r2SCAN-L gives HfTi2Zn2Al2 (No. 12) (remark: doubtful: it includes the strain energy of another functional's geometry) an energy of formation of -0.3 eV per atom.

BEEF-vdW predicts that Sr2Fe3O5 (No. 71) (keeping the Sr2Cu3O5 lattice) has a net moment of 1.1 μB per atom.